Calculated properties

crystal & symmetry & case & method & remark & result \\
\hline
gas-phase dissociative electron attachment e⁻ + SbHMe2 → SbHMe + CH3⁻ & - & - & CCSD(T)//ωB97X-D3(BJ) & not checked against measurements & thermodynamic energy threshold E$_{thr}$ at 0 K 2.37 eV \\
amorphous In-Ga-Zn oxide (In:Ga:Zn = 2:3:1) & - & O atom (bonded to 1 In, 2 Ga and 1 Zn; 3.72 Å from the defect) at interstitial H (charge -1; as H on metal; nearest metals Ga at 1.5 Å, Ga at 1.9 Å, Ga at 3.1 Å, Ga at 3.6 Å and In at 3.8 Å) & r2SCAN & not checked against measurements; a learned potential made the glass; usually not the lowest form at this charge; includes a lasting rearrangement of the glass; without the cell's charged background, about 0.2 eV higher per unit of positive charge; with the core hole its sign may differ & O 1s binding energy shift without final-state effects, relative to the O average in the defect-free film -0.36 eV; ΔE$_B$(O 1s, initial state) with respect to the same site in the defect-free cell -0.45 eV \\
third intermediate in the aqueous cleavage of the Si-N bond of Si(NH2)F2-N(SiH3)2 (a cluster model of silicon nitride) by HF2⁻ & - & 3 further explicit waters, etchant at 1 mol/L, associative path; at this point: adduct & B3LYP-D4/C-PCM & - & silicon–nitrogen separation along the bond to the leaving group 1.823 angstrom; Si-O bond length (entering group) 1.817 angstrom; angle between the newly formed bond and the leaving-group bond 93 deg \\
Langmuir-Hinshelwood step hfac* + CH$_3$CH$_2$OH* → Hhfac* + CH$_3$CH$_2$O* on Cu(111) & - & Hhfac: hexafluoroacetylacetone (enol), hfac: hexafluoroacetylacetonate & rev-vdW-DF2 & - & breaking O-H bond distance at the TS 1.36 angstrom; forming O-H bond distance at the TS 1.12 angstrom; abs(ν$_{imag}$) at the TS, rigid slab 538 cm-1; total net Bader charge of the adsorbed species in the TS geometry -1.21 e; zero-point energy correction to the forward activation energy -0.13 eV \\
asymmetric 48.9° grain boundary (1 -4 0)/(-10 -2 7) (Σ51) in bcc Nb & - & - & PBEsol & not checked against measurements; may depend on the cell's size & GBE 1.31 J m-2 \\
one He atom on unsupported pristine monolayer WS$_2$ in the 1H phase & - & - & transition-state theory on rev-vdW-DF2 on r²SCAN+rVV10 geometries & not checked against measurements; rough, by a factor of ten or more; no tunnelling & log10 k (through-sheet barrier-crossing rate k in s⁻¹ per opening, from gas at 1 bar, 25 °C) -92.8; log10 k (through-sheet barrier-crossing rate k in s⁻¹ per opening, from gas at 1 bar, 400 °C) -37.5 \\
the gas-phase reaction Sc(dmap)3 → Sc(dmap)2 + dmap & - & dmap: 1-dimethylamino-2-propoxo & a collision-limit estimate on r²SCAN-D4//PBE0-D3(BJ) & not checked against measurements; the functionals disagree widely & maximum possible log10 k∞ at 200 °C, k∞ in s⁻¹ -29.5; maximum possible log10 k∞ at 300 °C, k∞ in s⁻¹ -20.5; maximum possible log10 k∞ at 400 °C, k∞ in s⁻¹ -14.2 \\
a-SiO$_2$, surface OH number density = 4.1 per nm² & - & etch step (*O)2SiF2 + H2O(g) → (*O)SiF2(OH) + *OH (H2O breaking the Si-O back bond; once the site has reacted with 1 HF), initial Si site coordination: 2 F at 1.57/1.58 Å + 2 O at 1.59/1.61 Å, A$_{cell}$ = 1.45 nm² & r²SCAN+rVV10 & one patch of a glass that a learned potential made; one site of one small amorphous model; the surface is metastable, as it has a lower form & Si-O separation at the saddle point (bond formed in the reaction) 1.70 angstrom; O-H separation at the saddle point (bond formed in the reaction) 1.21 angstrom; interatomic O-H distance in the activated complex (bond cleaved by the reaction) 1.20 angstrom; interatomic Si-O distance in the activated complex (bond cleaved by the reaction) 1.97 angstrom; lower bound on ν‡, the imaginary frequency at the saddle point 1095 cm-1 \\
freestanding (011)-oriented HfO$_2$ thin film 8 cation layers thick, cut from the ferroelectric orthorhombic Pca2_1 phase & - & biaxially strained by +1.5%, bare surfaces, polar axis [001] & r²SCAN+rVV10 & not checked against measurements; it may have no barrier to the lower form; only metastable & effective co-ordination number of cation layer 1, counting inwards from the face with positive bound polarisation charge 5.3; effective co-ordination number of cation layer 2, counting inwards from the face with positive bound polarisation charge 6.6; effective co-ordination number of cation layer 3, counting inwards from the face with positive bound polarisation charge 6.0; effective co-ordination number of cation layer 4, counting inwards from the face with positive bound polarisation charge 6.1; effective co-ordination number of cation layer 5, counting inwards from the face with positive bound polarisation charge 6.5; effective co-ordination number of cation layer 6, counting inwards from the face with positive bound polarisation charge 6.7 \\
Co (cobalt) & P6$_3$/mmc & free-standing 0.2 nm thick (0001) film, 1 monolayer, 300 K, transport along [11$\bar{2}$0] & r²SCAN on rescaled PBEsol geometries & not checked against measurements & width-normalized ballistic conductance 6.24 G₀/nm; ballistic electrical conductance divided by cross-section area 2.42 ×10¹⁵ S/m²; conductance per unit cross section relative to bulk in the ballistic limit 2.28; relative conductivity σ/σ$_{bulk}$ (constant-τ approximation, same τ for both) 2.42; majority-spin fraction of the ballistic conductance 29 % \\
reaction Mo(N(CH3)2)4* → Mo(CH3NCH2)(N(CH3)2)3* + H* on Si-terminated tetragonal MoSi2(112) precovered with 15.7 Si per nm² & - & 1.65 nm² of surface per periodic cell & harmonic transition-state theory on optB88-vdW//rev-vdW-DF2 & the same calculation in rev-vdW-DF2 missed its lab check on clean surfaces' barriers; the barrier may be too high, as the path starts above the reactants' lowest state; the layer rearranges into a lower form than its reference; the search may have missed a lower arrangement of the layer; the layer is metastable; may be too fast, as any rise to the separated fragments isn't counted & log10 of the fraction of gas-phase collisions with the surface that lead to reaction at 300 °C 0.0 \\
(110) surface of molybdenum with a 2×1 superstructure of oxygen in threefold hollows at half-monolayer coverage & - & O atom (bonded to C, and to 2 Mo of the surface) of intact adsorbed tricarbonyl(1,3-cyclohexadiene)ruthenium, coverage 0.89 × 10¹⁴ cm⁻² & r²SCAN+rVV10 & at best metastable, as a reacted form is lower & length of the O–C bond 1.32 angstrom; minimum O–Mo bond distance to the substrate 2.16 angstrom; d$_{max}$(O–Mo_surf) 2.23 angstrom; Δz above the uppermost heavy atom of the adsorbate-free surface 0.6 angstrom \\
In-Zn-O in the amorphous phase (In:Zn at. ratio 1:1) & - & O vacancy (charge +1; the missing O was bonded to 2 In and 1 Zn; nearest metals In at 2.0 Å, Zn at 2.1 Å, In at 2.2 Å, In at 3.1 Å and In at 3.3 Å) & HSE06 on r²SCAN geometries & not checked against measurements; a learned potential made the glass; it may ionize in a larger cell; this form is never the stable one in HSE06 & RMS field spread σ$_B$ of the whole In, Ga and H EPR hyperfine pattern about its center of gravity 359.1 mT; standard deviation of the full EPR spectrum due to In, Ga and H hyperfine splittings excluding the largest-contributing nucleus 23.9 mT; spin participation ratio (as a fraction of a cell of about 160 atoms) 0.038 \\
amorphous InGaZnO4 with 6.9 OH per nm² & - & reaction O-SiH2(NEt2)* + H2O → O-SiH2(OH)* + HNEt2 (co-reactant's ligand exchange; following O-H* + SiH2(NEt2)2 → O-SiH2(NEt2)* + HNEt2; the grafted Si is bonded to one O of the surface), 1.16 nm² cell & transition-state theory on HSE06-D3(BJ)//r²SCAN+rVV10 & r2SCAN+rVV10 missed its lab check on barriers; a lower path may exist; one patch of a glass that a learned potential made & log10 of the rate constant in s⁻¹ from the adsorbed state at 300 °C 3.6; log10 of the rate constant in s⁻¹ from the adsorbed state at 400 °C 4.8 \\
polar orthorhombic (Pca21) Hf$_{0.5}$Zr$_{0.5}$O$_2$ with Gd on 6.25% of the cation sites and compensating vacancies on 1.56% of the O sites & - & fully relaxed Hf$_{15}$Zr$_{15}$Gd$_2$O$_{63}$ supercell, one special quasi-random structure & HSE06 & not checked against measurements; 4f levels left out & computed energy band gap (counting any defect levels) 4.94 eV \\
N2 adsorbed on Rh(111) precovered with 7.9 NH per nm² & - & 1.01 nm² cell & optB88-vdW//rev-vdW-DF2 & the same calculation in rev-vdW-DF2 missed its lab check on clean surfaces & adsorption energy, with more negative values meaning stronger binding -0.24 eV; adsorption energy relative to that on the clean surface (positive = destabilized) 0.39 eV \\
rutile TiO2 & - & (111) film at -3% biaxial strain, space group Cm, the ideal rutile cell's axes a ≤ b & PBEsol on r²SCAN+rVV10 geometries & this method missed its lab check & electronic contribution to the permittivity along a 7.54; ion-clamped dielectric constant along b 7.54; ε^∞_cc 8.64 \\
Rh3Tl2S2 & R-3m & r2SCAN structure & r²SCAN + Boltzmann transport with a constant relaxation time & this method missed its lab check on Hall coefficients for a constant mean free path & ordinary Hall coefficient R$_0$ at 295 K in a weak field parallel to a (negative for electron-like carriers) 4.95 ×10⁻¹⁰ m³/C; low-field ordinary Hall coefficient R$_H$ at 295 K for B ∥ c 10.3 ×10⁻¹⁰ m³/C; directional mean of the ordinary Hall coefficient for ω$_{cτ}$ ≪ 1 at 295 K (R$_H$ < 0 for electrons) 6.73 ×10⁻¹⁰ m³/C \\
sinoite (disilicon dinitride oxide) & - & complex of nitrogen-site carbon and a nitrogen monovacancy, charge state +3, total spin 1/2, approximate point group C1 & PBEsol on HSE06 geometries & - & net spin magnetization summed over all C sites 0.73 electrons; net spin magnetization summed over all N sites 0.14 electrons; net spin magnetization summed over all O sites 0.09 electrons; net spin magnetization summed over all Si sites 0.05 electrons \\
Ta5N6 & P63/mcm & r2SCAN structure & LAK + Boltzmann transport with a constant mean free path & the same calculation in r2SCAN missed its lab check; a component's sign depends on the scattering that is assumed & ordinary Hall coefficient R$_0$ at 295 K in a weak field parallel to a (negative for electron-like carriers) -7.01 ×10⁻¹⁰ m³/C; low-field ordinary Hall coefficient R$_H$ at 295 K for B ∥ c 2.03 ×10⁻¹⁰ m³/C; directional mean of the ordinary Hall coefficient for ω$_{cτ}$ ≪ 1 at 295 K (R$_H$ < 0 for electrons) -4.00 ×10⁻¹⁰ m³/C \\
Ruddlesden-Popper phase Sr$_5$Ti$_4$O$_{13}$ & - & (001) film at -3% biaxial strain, space group Ccce & r²SCAN+rVV10 & not checked against measurements & effective coordination number of Ti 5.9; greatest distance of any Ti atom from its ideal site 0.04 angstrom; greatest distance of any O atom from its ideal site 0.29 angstrom \\
orthorhombic antipolar ZrO$_2$ (space group No. 61, Pbca) containing titanium on 6.25% of its cation sites & - & on a (111) polar-phase template at +2% epitaxial strain, in its own energetically favored orientation, one Zr$_{30}$Ti$_2$O$_{64}$ quasirandom configuration & HSE06 on r²SCAN+rVV10 geometries & not checked against measurements & energy difference from the polar Pca2_1 film, E − E$_{film}$(Pca2_1) 26.9 meV per formula unit \\
O2 adsorbed on bare CoSi2(111), ending in a Si-Co-Si trilayer & - & coverage 0.91 per nm², intact & r²SCAN+rVV10 & at best metastable, as a reacted form is lower in r2SCAN+rVV10; a bond of the surface opens & E$_{def}$,surf 1.09 eV; adsorbate deformation energy 1.79 eV; interaction energy of the strained adsorbate and surface in the distortion/interaction analysis -5.08 eV; dispersion component of the adsorption energy from the nonlocal correlation functional -0.08 eV; change in zero-point energy upon adsorption 0.06 eV; highest harmonic vibrational frequency of the adsorbate 789 cm-1 \\
amorphous In-Ga-Zn oxide (In:Ga:Zn = 1:1:4) & - & O atom (bonded to 1 In and 3 Zn at 1.94 to 2.21 Å), defect-free, quenched sample 3 & r²SCAN with semicore states & such values missed their lab check; a learned potential made the glass; the sign means little, as η is near 1 & ¹⁷O quadrupolar coupling constant C_Q -2.62 MHz \\
Ga-Zn-O in the amorphous phase (Ga:Zn at. ratio 1:5) & - & O atom (of those within 4 Å) whose 1s level changes most at an O vacancy holding one H (charge -1; with two electrons trapped on metals) & HSE06 ΔSCF on r²SCAN geometries & not checked against measurements; a learned potential made the glass; without the cell's charged background, about 0.2 eV higher per unit of positive charge; some sites may ionize in a larger cell; most sites are probably less stable than at charge +1 & avg. ΔBE(O 1s) (6 sites, vs. mean O BE of the defect-free film) -0.54 eV; O 1s core-level binding energy shift relative to the O average in the defect-free film (minimum over 6 sites) -1.22 eV; ΔBE(O 1s) relative to the O mean in the defect-free film (max of 6 sites) 0.00 eV \\
a free-standing (001) film of 8 cation layers cut from polar orthorhombic (Pca21) Hf0.5Zr0.5O2 & - & polar axis c, Hf and Zr in alternate planes, with 2 H2O taken up on each face and 1 × (H⁺ taken off on the positive face and H⁺ added on the negative face) per 26 Å² cell & HSE06 on r²SCAN+rVV10 geometries & not checked against measurements; sensitive to the arrangement of H; the k-mesh can miss a band edge & ionisation energy of the positively polarised face 6.75 eV; IE of the P⁻ face 5.86 eV; P+ surface electron affinity 1.56 eV; P− surface electron affinity 0.68 eV; computed energy band gap (counting any surface states) 5.18 eV \\
adsorbate cyclo[CH(SiH$_2$)CHCHCHCH] on a NiSi(111) slab with Ni and Si both in the terminating layer & - & - & rev-vdW-DF2 & this method missed its lab check & E$_f$ [SiH$_4$(g)/CH$_4$(g)/H$_2$(g) reference] 3.90 eV \\
bare tungsten(110) & - & reaction HfCp(NMe2)3 → Hf(C5H5)(NMe2)2* + NMe2* (HfCp(NMe2)3 = (cyclopentadienyl)tris(dimethylamido)hafnium) at a full inhibitor layer of trimethylamine (bound by NMe3 → C3H8N* + ½ H2; 3.4 per nm²), A = 1.48 nm², P = 10 Pa & transition-state theory on r²SCAN+rVV10 & not checked against measurements; from a constrained structure, not a true saddle; with estimated vibrations & log10(A / s⁻¹) for the reaction from the adsorbed state at 250 °C 8.2; log10(k/s⁻¹) from the adsorbed state at 250 °C -29.1 \\
amorphous In-Ga-Zn oxide (In:Ga:Zn = 3:1:1) & - & Ga atom (with a share of the trapped electrons; neighbours O at 1.86, 1.89 and 1.94 Å; nearest metal In at 2.71 Å; 1.7 Å from the defect) at an O vacancy (charge 0; the missing O was bonded to 3 In and 1 Ga; nearest metals In at 1.7 Å, Ga at 1.7 Å, In at 2.6 Å, In at 2.8 Å and In at 3.5 Å) & HSE06 ΔSCF on r²SCAN geometries & not checked against measurements; a learned potential made the glass & ΔBE(Ga 2p) relative to the Ga mean in the defect-free film -0.49 eV \\
gaseous Ga(NMe2)3 & - & name: tris(dimethylamido)gallium & ωB97M-V//ωB97X-D3(BJ) & - & first vertical ionization energy 7.72 eV \\
isolated neutral Ca–Tc diatomic system & - & lowest-energy state found, zero impact parameter, as a function of c.m. collision energy & scalar-relativistic r²SCAN & not checked against measurements & distance of closest approach at 1000 eV 0.573 angstrom; distance of closest approach at 3000 eV 0.3929 angstrom \\
SO$_2$ adsorbed on the clean, buckled-dimer Ge(100)-p(2×2) surface & - & associative (non-dissociative) adsorption at 0.78 nm⁻² & r²SCAN+rVV10 & - & net atoms-in-molecules (Bader) charge on the adsorbate -0.83 e; ΔE$_{vac}$ on adsorption 0.28 eV \\